Calculated properties

Within optB88-vdW//rev-vdW-DF2, scission of CH₃CHO* into CH₃CO* and H* on the (011) face of IrSi terminated by Si (axes b < a < c) (remark: not checked against measurements) is found to have a ΔE of reaction with adsorbates at infinite separation of -0.02 eV.

A Zn atom (bonded to 4 O; 2.55 Å from the defect) at interstitial H (charge -1; as H on metal; nearest metals Zn at 1.7 Å, In at 1.9 Å, Zn at 2.5 Å, Zn at 3.2 Å and In at 3.3 Å) in a-In-Zn-O (cation ratio In:Zn = 1:1) was studied in DFT (r2SCAN) (remark: such values missed their lab check; a learned potential made the glass; usually not the lowest form at this charge), where its electric quadrupole interaction constant C_Q(⁶⁷Zn) equals -17.1 MHz and its η (EFG) equals 0.62.

An O atom (neighbours Ga at 1.86 Å (which has 5 O), In at 2.14 Å (5 O), In at 2.17 Å (4 O); 3.58 Å from the defect) at an O vacancy holding one H (charge 0; as H on metal; the missing O was bonded to 1 In, 1 Ga and 1 Zn; nearest metals Ga at 1.8 Å, In at 2.0 Å, Zn at 2.5 Å, Zn at 2.8 Å and Ga at 3.6 Å) in amorphous InGaZnO4 was studied in HSE06 on r2SCAN geometries (remark: not checked against measurements; a learned potential made the glass; it may ionize in a larger cell; this form is never the stable one in HSE06), where its isotropic hyperfine interaction constant of the ¹⁷O nucleus equals -70.8 MHz, its ¹⁷O hyperfine coupling A_xx (smallest-magnitude principal value) equals -58.8 MHz, its oxygen-17 principal hyperfine parameter A of intermediate magnitude equals -58.9 MHz and its ¹⁷O hyperfine tensor eigenvalue of greatest magnitude equals -94.6 MHz.

the gas-phase reaction Sr(OiPr)2 → SrH(OiPr) + Me2CO was studied in CCSD(T)//PBE0-D3(BJ) (remark: not checked against measurements), where its reaction enthalpy at 298 K equals 216.9 kJ/mol.